DFT results

| Formula | Symmetry | Theory | Result |
|---|---|---|---|
| Hf2Ni2Bi | P4/mbm | r²SCAN | d$_{NN}$(Ni–Ni) 2.41 angstrom; shortest Hf–Ni distance 2.70 angstrom; shortest Ni–Bi distance 2.74 angstrom |
| orthorhombic Ca$_{3}$Pt | #62 | r²SCAN | shortest Ca–Pt distance 2.85 angstrom |
| orthorhombic GdNiC$_{2}$ | #38 | r²SCAN | d$_{NN}$(C–C) 1.36 angstrom; shortest Ni–C distance 1.94 angstrom; shortest Gd–C distance 2.67 angstrom |
| FrKS | P4/nmm | r2SCAN+rVV10 | shortest K–S distance 3.13 angstrom; shortest Fr–S distance 3.47 angstrom |
| tetragonal TiNi$_{2}$Pt$_{9}$ | #123 | r²SCAN | shortest Ni–Pt distance 2.68 angstrom; d$_{NN}$(Pt–Pt) 2.73 angstrom; shortest Ti–Pt distance 2.74 angstrom |
| hexagonal SrYPt$_{2}$As$_{2}$ | #194 | r²SCAN | shortest Pt–As distance 2.47 angstrom; shortest Y–Pt distance 3.09 angstrom; shortest Sr–As distance 3.29 angstrom |
| hexagonal Hf$_{3}$NiRh$_{2}$Ga$_{3}$ | #189 | r²SCAN | shortest Ni–Ga distance 2.48 angstrom; shortest Rh–Ga distance 2.69 angstrom; shortest Hf–Rh distance 2.75 angstrom |
| orthorhombic Na$_{2}$ZnSn$_{2}$S$_{6}$ | #43 | r2SCAN+rVV10 | shortest Zn–S distance 2.33 angstrom; shortest Sn–S distance 2.37 angstrom; shortest Na–S distance 2.81 angstrom |
| LaMnGa3 | Pm-3m | r²SCAN | shortest Mn–Ga distance 2.34 angstrom; shortest La–Ga distance 3.30 angstrom |
| SrCa2PuO6 | R3 | r²SCAN | shortest Pu–O distance 2.06 angstrom; shortest Ca–O distance 2.29 angstrom; shortest Sr–O distance 2.42 angstrom |
| orthorhombic C$_{14}$H$_{9}$CuN$_{6}$S | #40 | r2SCAN+rVV10 | shortest C–H distance 1.08 angstrom; shortest C–N distance 1.17 angstrom; d$_{NN}$(C–C) 1.38 angstrom; shortest C–S distance 1.64 angstrom; shortest Cu–N distance 1.92 angstrom |
| orthorhombic Na$_{2}$CaVO(PO$_{4}$)$_{2}$ | #62 | r2SCAN+U | shortest P–O distance 1.52 angstrom; shortest V–O distance 1.61 angstrom; shortest Na–O distance 2.27 angstrom; shortest Ca–O distance 2.30 angstrom |
| YCoRhGe2 | I-4m2 | r²SCAN | shortest Co–Ge distance 2.39 angstrom; shortest Rh–Ge distance 2.39 angstrom; shortest Y–Ge distance 3.17 angstrom |
| rhombohedral Hf$_{2}$InP | #160 | r²SCAN | shortest Hf–P distance 2.51 angstrom; shortest Hf–In distance 3.10 angstrom |
| Pa6PS5 | C2/m | r²SCAN | shortest Pa–S distance 2.76 angstrom; shortest Pa–P distance 2.77 angstrom |
| RuCuZn3 | Cmcm | r²SCAN | shortest Ru–Zn distance 2.52 angstrom; shortest Cu–Zn distance 2.53 angstrom; d$_{NN}$(Zn–Zn) 2.58 angstrom |